B2GP-PLYP-D3(BJ)//ωB97X-D3(BJ) run on gas-phase ion-pair formation e⁻ + SeH(hmds) → Se(hmds)⁺ + H⁻ + e⁻, hmds: bis(trimethylsilyl)amido (remark: not checked against measurements; a ground state's spin is unsure) finished: thermodynamic threshold (T = 0 K) = 9.58 eV
r2SCAN-D4//ωB97X-D3(BJ) run on gas-phase dissociative ionization e⁻ + CoCp(CO)(NCMe) → CoCp(CO)⁺ + MeCN + 2 e⁻, NCMe: acetonitrile (remark: not checked against measurements; a ground state's spin is unsure) finished: thermodynamic threshold (T = 0 K) = 8.47 eV
B2GP-PLYP-D3(BJ)//ωB97X-D3(BJ) run on gas-phase dissociative electron attachment e⁻ + TiPh(OMe)3 → TiPh(OMe)2 + OCH3⁻ (remark: not checked against measurements) finished: thermodynamic threshold (T = 0 K) = 2.95 eV
CCSD(T)//ωB97X-D3(BJ) run on gas-phase dissociative ionization e⁻ + MoCpF2 → MoCpF⁺ + F + 2 e⁻ (remark: not checked against measurements; a ground state's spin is unsure) finished: thermodynamic threshold (T = 0 K) = 11.44 eV
B2GP-PLYP-D3(BJ)//ωB97X-D3(BJ) run on gas-phase dissociative electron attachment e⁻ + VCl3(NHtBu) → VCl2(NHtBu)⁻ (rearranged) + Cl (remark: not checked against measurements; spin-contaminated) finished: thermodynamic threshold (T = 0 K) = 1.05 eV
PBE0-D3(BJ)//ωB97X-D3(BJ) run on gas-phase dissociative electron attachment e⁻ + PdCpH → PdH⁻ + Cp (remark: not checked against measurements) finished: thermodynamic threshold (T = 0 K) = 0.82 eV
CCSD(T)//ωB97X-D3(BJ) run on gas-phase dissociative electron attachment e⁻ + SnCl2(NMe2) → SnCl(NMe2)⁻ + Cl (remark: not checked against measurements) finished: thermodynamic threshold (T = 0 K) = 1.23 eV
PBE0-D3(BJ)//ωB97X-D3(BJ) run on gas-phase dissociative ionization e⁻ + TaCl4(SMe) → TaCl4 + SMe⁺ (rearranged) + 2 e⁻ (remark: not checked against measurements) finished: thermodynamic threshold (T = 0 K) = 10.74 eV
B2GP-PLYP-D3(BJ)//ωB97X-D3(BJ) run on gas-phase ion-pair formation e⁻ + MgCl(NMe2) → MgCl⁻ + NMe2⁺ (rearranged) + e⁻ (remark: not checked against measurements) finished: thermodynamic threshold (T = 0 K) = 7.08 eV
CCSD(T)//ωB97X-D3(BJ) run on the gas-phase dissociative ionization e⁻ + TiCl3(O2CH) → TiCl2(O2CH) + Cl⁺ + 2 e⁻ (remark: not checked against measurements; some of this molecule's thresholds have a large triples correction) finished: thermodynamic threshold (T = 0 K) = 16.25 eV
PBE0-D3(BJ)//ωB97X-D3(BJ) run on gas-phase dissociative electron attachment e⁻ + MnCp(CO)(CNMe) → MnCp(CO)⁻ + CNMe, CNMe: methyl isocyanide (remark: not checked against measurements; a ground state's spin is unsure) finished: thermodynamic threshold (T = 0 K) = 0.54 eV
B2GP-PLYP-D3(BJ)//ωB97X-D3(BJ) run on gas-phase dissociative ionization e⁻ + WCl5(thf) → WCl5⁺ + THF + 2 e⁻, thf: tetrahydrofuran (remark: not checked against measurements) finished: thermodynamic threshold (T = 0 K) = 9.59 eV